First-principles data

| crystal | space group | case | functional | remark | result |
|---|---|---|---|---|---|
| PuAl₃ | Pm-3m, #221 | neutral Pu-site vacancy, supercell of 32 atoms | LDA+SOC | not the ground state | density of states within about 0.4 eV of the Fermi energy 1.344 states/eV per atom; total spin moment m_s of the cell 31.95 μB; largest on-site spin moment 4.343 μB; max. abs. orbital moment on a single atom 2.579 μB |
| Ca₂CdHgGe₂ | P-4m2, #115 | - | SG4 | - | density of states within about 0.4 eV of the Fermi energy 0.303 states/eV per atom; ΔH_mix relative to CaHgGe (P4/nmm) and CaCdGe (P4/nmm) -5.210 meV per atom |
| Si₄GeSn₃ | Pmm2, #25 | Co atom occupying a Si lattice site (site 3 of 3), 1 out of 16 | DFT (LDA) | - | density of states within about 0.4 eV of the Fermi energy 0.202 states/eV per atom |
| Nb2CSe2 | - | Si substituting for C in a sheet, 1 in 9 | r2SCAN+SOC | - | density of states within about 0.4 eV of the Fermi energy 0.202 states/eV per atom |
| TaZnAl₂ | P4/mmm, #123 | - | BEEF-vdW | - | density of states within about 0.4 eV of the Fermi energy 0.457 states/eV per atom |
| ZrTi₃Te₁₂ | Cm, #8 | - | DFT (r2SCAN) | - | density of states within about 0.4 eV of the Fermi energy 0.316 states/eV per atom |
| Zr₃In₂Al | P4/mmm, #123 | neutral antisite Al on the Zr sublattice (next to 8 In and 4 Zr), supercell of 24 atoms | hybrid DFT (HSE06) | - | density of states within about 0.4 eV of the Fermi energy 0.446 states/eV per atom |
| PtNi₃Si₂ | P4mm, #99 | Ge atom occupying a Si lattice site (next to 5 Ni and 4 Pt), 1 out of 8 | r2SCAN+SOC | - | density of states within about 0.4 eV of the Fermi energy 0.240 states/eV per atom |
| MoNi₉Al₂ | P4/mmm, #123 | Zn atom occupying a Ni lattice site (site 3 of 4), 1 out of 36 | DFT (PBEsol) | doubtful: the average over energy may be far from the value at the Fermi level itself, and can even change the other way | density of states within about 0.4 eV of the Fermi energy 0.643 states/eV per atom |
| Ti2NbAl9 | I4/mmm | neutral Al-on-Nb antisite, 48-atom cell | DFT (PBEsol) | - | density of states within about 0.4 eV of the Fermi energy 0.332 states/eV per atom |
| NiAgCu₂Al₆ | P3m1, #156 | - | r2SCAN+rVV10 | - | density of states within about 0.4 eV of the Fermi energy 0.244 states/eV per atom |
| TiTaSi | P31m, #157 | - | DFT (r2SCAN) | doubtful: the average over energy may be far from the value at the Fermi level itself, and can even change the other way | density of states within about 0.4 eV of the Fermi energy 0.758 states/eV per atom |
| Zr₆RhSb₂ | P31m, #157 | neutral Sb-site vacancy, supercell of 27 atoms | DFT (r2SCAN) | - | density of states within about 0.4 eV of the Fermi energy 0.899 states/eV per atom |
| Ir4Co | C2/m | neutral Ir vacancy, 30-atom cell | DFT (r2SCAN) | - | density of states within about 0.4 eV of the Fermi energy 0.969 states/eV per atom; spin polarization ratio near the Fermi energy -11.31 %; total spin moment m_s of the cell 14.66 μB; largest on-site spin moment 2.097 μB |
| ScRu₂Ga₂ | P4/mbm, #127 | neutral antisite Sc on the Ru sublattice, supercell of 30 atoms | DFT (r2SCAN) | - | density of states within about 0.4 eV of the Fermi energy 0.478 states/eV per atom |
| cubic ZrAl₃ | - | vanadium atom occupying a Zr lattice site, 1 out of 8 | MS0 | - | density of states within about 0.4 eV of the Fermi energy 0.436 states/eV per atom |
| V3Cr5C4O4 | Cm | - | DFT (PBEsol) | doubtful: the cells may be in different spin or electronic states, so their differences needn't come from the stated change | density of states within about 0.4 eV of the Fermi energy 0.731 states/eV per atom; spin polarization ratio near the Fermi energy -7.41 %; largest on-site spin moment 1.762 μB; ΔH_mix relative to V₂CO (P63/mmc) and Cr₂CO (P63/mmc) -23.34 meV per atom |
| Y5TiN6 | C2/m | S substituting for N (site 1 of 2), 1 in 18 | OFR2 | - | density of states within about 0.4 eV of the Fermi energy 0.211 states/eV per atom |
| HfRhZn₂ | Cmm2, #35 | - | r2SCAN+SOC | - | density of states within about 0.4 eV of the Fermi energy 0.534 states/eV per atom |
| Ta₃MoAs₃P | Cm, #8 | neutral Ta-site vacancy (site 3 of 3), supercell of 24 atoms | SOGGA | - | density of states within about 0.4 eV of the Fermi energy 0.366 states/eV per atom |
| TiTaCo₄Pt₂ | Pmm2, #25 | neutral antisite Co on the Pt sublattice (next to 6 Co, 2 Pt and 4 Ta), supercell of 32 atoms | DFT (r2SCAN) | doubtful | density of states within about 0.4 eV of the Fermi energy 0.475 states/eV per atom; spin polarization ratio near the Fermi energy -71.57 %; total spin moment m_s of the cell 12.06 μB; largest on-site spin moment 1.658 μB |
| Sn₂GeSi₉ | P3m1, #156 | - | hybrid DFT (HSE06) | - | density of states within about 0.4 eV of the Fermi energy 0.054 states/eV per atom |
| La₂InGa | P4/mmm, #123 | Zn atom occupying a Ga lattice site, 1 out of 8 | hybrid DFT (HSE06) | - | density of states within about 0.4 eV of the Fermi energy 0.452 states/eV per atom |
| CaHf3N | R-3m | - | rMS-RPBEl | - | density of states within about 0.4 eV of the Fermi energy 0.760 states/eV per atom |
| Sc₄As₃S | Cmmm, #65 | - | rMS-RPBEl | - | density of states within about 0.4 eV of the Fermi energy 0.252 states/eV per atom |
| CaLa₂Zn | P4/mmm, #123 | neutral N interstitial, supercell of 32 atoms | DFT (PBEsol) | - | density of states within about 0.4 eV of the Fermi energy 1.113 states/eV per atom |
| Sc₂MoAl₃ | R-3m, #166 | neutral antisite Mo on the Sc sublattice, supercell of 24 atoms | DFT (r2SCAN) | - | density of states within about 0.4 eV of the Fermi energy 0.666 states/eV per atom |
| NbAu₂ | Cmmm, #65 | - | DFT (PBEsol) | - | density of states within about 0.4 eV of the Fermi energy 0.360 states/eV per atom; VRH shear modulus G 77.29 GPa; polycrystalline Young's modulus (Hill) 206.3 GPa; ν (Hill average) 0.335; polycrystalline longitudinal sound velocity 4.406 km/s; polycrystalline transverse sound velocity 2.197 km/s |
| Ta2NbMoS8 | Pmm2 | - | DFT (LDA) | - | density of states within about 0.4 eV of the Fermi energy 0.570 states/eV per atom |
| Sr3Zn6Ga3PbGe2 | Fmm2 | - | DFT (LDA) | - | density of states within about 0.4 eV of the Fermi energy 0.261 states/eV per atom |
| Zr₆AuAg | I4/mmm, #139 | neutral Au-site vacancy, supercell of 32 atoms | DFT (r2SCAN) | - | density of states within about 0.4 eV of the Fermi energy 0.833 states/eV per atom |
| NbCrGaC | P6₃mc, #186 | Se atom occupying a C lattice site, 1 out of 8 | r2SCAN+rVV10 | - | density of states within about 0.4 eV of the Fermi energy 0.637 states/eV per atom |